r2SCAN gives neutral Pt_{Ag} (next to 4 Ag and 8 Pt) in Pt5Ag3 (space group Cmmm) (32-atom cell) an average outward breathing displacement of the defect's nearest neighbours of -0.018 Å and a largest displacement of a host atom of 0.045 Å.
r2SCAN gives neutral V_{Ge} (9-fold site) in Sc5Ge3 (space group Fmmm) (32-atom cell) an average outward breathing displacement of the defect's nearest neighbours of -0.005 Å and a largest displacement of a host atom of 0.061 Å.
PBEsol predicts that neutral Mg_{Co} (site 4 of 4) in Mg3HfCo8 (space group P3m1) (36-atom cell) has an average outward breathing displacement of the defect's nearest neighbours of 0.067 Å and a largest displacement of a host atom of 0.142 Å.
PBEsol predicts that neutral V_{Ga} in Mg3Ga (space group P-6m2) (48-atom cell) has an average outward breathing displacement of the defect's nearest neighbours of 0.000 Å and a largest displacement of a host atom of 0.320 Å.
r2SCAN gives a neutral Ge vacancy in Cu2ZnGeS2Se2 (space group Fmm2) (32-atom cell) an average outward breathing displacement of the defect's nearest neighbours of -0.077 Å and a largest displacement of a host atom of 0.233 Å.
r2SCAN gives neutral V_{Zn} (5-fold site) in Ba2CuZn3Sn4 (space group P-4m2) (30-atom cell) an average outward breathing displacement of the defect's nearest neighbours of -0.054 Å and a largest displacement of a host atom of 0.093 Å.
r2SCAN predicts that neutral Ti_{Si} (next to 5 Si, 1 Ti, 3 W and 1 Zr) in ordered Zr0.5Ti0.5WSi4 (space group C222) (24-atom cell) has an average outward breathing displacement of the defect's nearest neighbours of 0.020 Å and a largest displacement of a host atom of 0.103 Å.
r2SCAN gives neutral V_{O} (site 4 of 4) in TiRu3O8 (space group P2/m) (48-atom cell) an average outward breathing displacement of the defect's nearest neighbours of -0.290 Å and a largest displacement of a host atom of 0.542 Å.
r2SCAN gives neutral V_{Co} in CoIn6 (space group P4/mmm) (28-atom cell) an average outward breathing displacement of the defect's nearest neighbours of 0.000 Å and a largest displacement of a host atom of 0.135 Å.
r2SCAN predicts that neutral v_{Rh} in VRhSb (space group F-43m) (24-atom cell) has an average outward breathing displacement of the defect's nearest neighbours of -0.136 Å and a largest displacement of a host atom of 0.311 Å.
r2SCAN gives neutral Sr_{Ba} in BaSr2Mg (space group C2/m) (32-atom cell) an average outward breathing displacement of the defect's nearest neighbours of -0.047 Å and a largest displacement of a host atom of 0.053 Å.
r2SCAN gives a neutral In-on-As antisite in zinc-blende InAs (space group F-43m) (32-atom cell) an average outward breathing displacement of the defect's nearest neighbours of 0.104 Å and a largest displacement of a host atom of 0.104 Å.